DFT results

Formula & Space group & Theory & Remark & Result \\
\hline
La$_3$Pt$_4$In$_4$ & Immm, No. 71 & DFT-r2SCAN & metallic, and in good metals electrons carry most of the heat & Pugh's ratio B/G 4.62; P-wave velocity V$_P$ 3.45 km/s; sound velocity v$_T$ (shear mode) 1.41 km/s; average elastic wave velocity v$_m$ 1.60 km/s; Debye temperature 167 K; minimum lattice thermal conductivity κ$_{min}$ 0.43 W/(m·K) \\
Ca4CuAu & C2/c & DFT-r2SCAN & - & interband ε$_2$ at 0.5 eV 83; interband ε$_2$ at 0.75 eV 51; interband ε$_2$ at 1 eV 30; interband ε$_2$ at 1.25 eV 18; interband ε$_2$ at 1.5 eV 12; interband ε$_2$ at 2 eV 7.8 \\
ordered Ta$_2$Ge$_{0.5}$Si$_{0.5}$C & P-6m2, No. 187 & DFT-r2SCAN & - & occupation n_3p per Si atom 2.9; mean energy of the filled silicon 3p states measured from the Fermi level -3.56 eV; occupation n_2p per C atom 3.3; mean energy of the filled carbon 2p states measured from the Fermi level -5.19 eV \\
V$_4$ZnC$_2$S & P-6m2, No. 187 & DFT-r2SCAN & - & interband ε$_2$ at 0.5 eV 45; interband ε$_2$ at 0.75 eV 49; interband ε$_2$ at 1 eV 44; interband ε$_2$ at 1.25 eV 33; interband ε$_2$ at 1.5 eV 32; interband ε$_2$ at 2 eV 19 \\
Hf4C2BiSb & P-6m2 & DFT-r2SCAN & - & ΔE$_f$ -0.75 eV atom⁻¹ \\
CsMnInTe$_3$ & C2/c, No. 15 & r2SCAN+rVV10 & - & occupation n_5p per In atom 1.8; occupation n_5s per Te atom 1.8; tellurium 5s band centre (filled states only, valence band top at zero) -10.26 eV; occupation n_5p per Te atom 4.8; tellurium 5p band centre (filled states only, valence band top at zero) -1.56 eV \\
ordered Zr$_{0.5}$Ti$_{0.5}$Si & Pmn2$_1$, No. 31 & DFT-r2SCAN & - & σ$_{abs}$/V for a small spherical nanoparticle in water at λ = 400–700 nm 15 μm²/μm³; σ$_{abs}$/V for a small spherical nanoparticle in water at λ = 700–1350 nm 5.1 μm²/μm³ \\
Sr$_2$Zn$_5$Ga$_3$ & P-4m2, No. 115 & DFT-r2SCAN & - & ρλ along the worst axis 19.5 ×10⁻¹⁶ Ω m² \\
Hf$_3$Zr$_3$CuSb$_2$ & P-62m, No. 189 & DFT-r2SCAN & - & ΔE$_f$ -0.47 eV atom⁻¹ \\
PuVO$_3$ & P-1, No. 2 & r2SCAN+U & - & net spin moment 0.00 μ_B/atom \\
Tl$_2$PbCeSe$_4$ & P2/m, No. 10 & r2SCAN+rVV10 & - & E above hull 14 meV atom⁻¹; cohesive energy per atom 3.92 eV atom⁻¹; D$_{calc}$ 7.40 g cm⁻³; DFT+SOC formation energy -0.988 eV atom⁻¹ \\
La2Ir4GaSb3 & P-4m2 & DFT-r2SCAN & - & V/N 21.0 Å³/atom \\